Simulation summary

Tellurium-site phosphorus (site 4 of 4) in a sheet of Se2Te2TiZr (1-in-12 replacement) was studied in DFT (PBEsol), where its substitution energy equals 0.84 eV.
Within DFT (PBEsol), titanium-site silver in gamma-AlTi (1-in-16 replacement) is found to have a substitution energy of 0.93 eV.
Gold-site silver in AuHfIn (No. 216) (1-in-16 replacement) was studied in DFT (PBEsol), where its substitution energy equals 1.29 eV.
Silicon-site phosphorus (site 10 of 10) in CSi10Sn (No. 6) (1-in-40 replacement) was studied in hybrid DFT (HSE06) (remark: doubtful: it includes the strain energy of another functional's geometry), where its substitution energy equals -0.33 eV.
Within DFT (r2SCAN), silicon-site indium in CoIrSiTi (No. 216) (1-in-8 replacement) (remark: not the ground state) is found to have a substitution energy of 1.30 eV.
Within hybrid DFT (HSE06), germanium-site tungsten in cristobalite-type GeO2 (No. 92) (1-in-8 replacement) (remark: doubtful: it includes the strain energy of another functional's geometry) is found to have a substitution energy of 1.96 eV.
Antimony-site gallium in Au3Sb2 (No. 166) (1-in-14 replacement) was studied in r²SCAN+SOC (remark: doubtful: it includes the strain energy of another functional's geometry), where its substitution energy equals -0.14 eV.
Cadmium-site indium (site 1 of 2) in Ba2Cd2Sb3 (No. 12) (1-in-8 replacement) was studied in PET-MAD-S 1.6 (machine-learned potential), where its substitution energy equals 0.06 eV.
Niobium-site platinum in anti-NiAs-type NNb (1-in-18 replacement) was studied in DFT (PBEsol), where its substitution energy equals 5.23 eV.
Within r²SCAN+D3(BJ), sodium-site strontium (site 2 of 2) in CdNa2S4Sn (No. 82) (1-in-8 replacement) is found to have a substitution energy of -0.87 eV.
Within PET-OMat-S (machine-learned potential), Au substituting for Co in VCo3 (Pm-3m) (1 in 24) is found to have a substitution energy of 0.87 eV.
Within mBEEF, arsenic-site tin (next to 3 Al and 1 In) in Al4As3In2Sb3 (No. 1) (1-in-6 replacement) (remark: doubtful: it includes the strain energy of another functional's geometry) is found to have a substitution energy of 1.71 eV.
Within DFT (PBEsol), Mn substituting for Al (site 1 of 3) in TiAl2 (Cmmm) (1 in 24) is found to have a substitution energy of 0.64 eV.
Gallium-site silicon (site 2 of 2) in Al2B3Ga3P8 (No. 16) (1-in-6 replacement) was studied in hybrid DFT (HSE06) (remark: doubtful), where its substitution energy equals 1.43 eV.
Silicon-site antimony in Ge3Rh6SiSr (No. 187) (1-in-6 replacement) was studied in hybrid DFT (HSE06), where its substitution energy equals 1.39 eV.
Selenium-site bromine (site 4 of 4) in Ga2InSe2Te (No. 1) (1-in-12 replacement) was studied in PET-OMat-S+D3(BJ) (machine-learned potential), where its substitution energy equals 0.06 eV.
Within DFT (r2SCAN), calcium-site barium in CaCu3O4 (No. 65) (1-in-4 replacement) is found to have a substitution energy of 0.76 eV.
Within hybrid DFT (HSE06), nickel-site copper in NiY2Zn (No. 225) (1-in-8 replacement) is found to have a substitution energy of 0.15 eV.
Within PBEsol+D3(BJ), selenium-site arsenic (site 6 of 7) in GeSSe7Sn3 (No. 156) (1-in-21 replacement) (remark: doubtful: it includes the strain energy of another functional's geometry) is found to have a substitution energy of 1.59 eV.
Zinc-site antimony in AgBiZn (No. 12) (1-in-8 replacement) was studied in hybrid DFT (HSE06) (remark: doubtful: it includes the strain energy of another functional's geometry), where its substitution energy equals 0.76 eV.
Within MACE-MPA-0 (machine-learned potential), copper-site silver in Au6CuV (No. 47) (1-in-4 replacement) is found to have a substitution energy of -0.16 eV.
Mercury-site gold (site 3 of 3) in Hg3S6Se2Zn5 (No. 156) (1-in-9 replacement) was studied in hybrid DFT (HSE06) (remark: doubtful: it includes the strain energy of another functional's geometry), where its substitution energy equals 1.06 eV.
Gold-site cobalt in AuLaO3 (No. 11) (1-in-6 replacement) was studied in hybrid DFT (HSE06) (remark: doubtful: it includes the strain energy of another functional's geometry), where its substitution energy equals -2.43 eV.
Thallium-site lead (site 1 of 2) in CsI4RbTl2 (No. 10) (1-in-8 replacement) was studied in SevenNet-0 (machine-learned potential), where its substitution energy equals 0.28 eV.
Within DFT (PBEsol), copper-site silver in CuPt6W (No. 123) (1-in-4 replacement) is found to have a substitution energy of 0.44 eV.
Iridium-site antimony in Ir2RhTe6 (No. 12) (1-in-12 replacement) was studied in hybrid DFT (HSE06) (remark: doubtful: it includes the strain energy of another functional's geometry), where its substitution energy equals 2.44 eV.
Within optPBE-vdW, La substituting for Sr in SrGeOSe2 (P212121) (1 in 8) (remark: doubtful: it includes the strain energy of another functional's geometry) is found to have a substitution energy of 0.40 eV.
Within vdW-DF, Re substituting for Sn in Cu2ZnSnSe4 (I-42m) (1 in 5) (remark: doubtful: it includes the strain energy of another functional's geometry) is found to have a substitution energy of 2.58 eV.
Within PET-OMat-S (machine-learned potential), copper-site palladium in CuLaO3 (No. 74) (1-in-8 replacement) is found to have a substitution energy of 0.15 eV.
Within DFT (r2SCAN), sulfur-site bismuth (5-fold site) in AgBaLaS3 (No. 63) (1-in-18 replacement) is found to have a substitution energy of 3.42 eV.
Within r²SCAN+SOC, Hf substituting for Ta in TaW7 (Pm-3) (1 in 8) is found to have a substitution energy of 0.87 eV.
Within vdW-DF3-opt1, niobium-site antimony in Cl6NbRb2 (No. 225) (1-in-4 replacement) is found to have a substitution energy of 1.81 eV.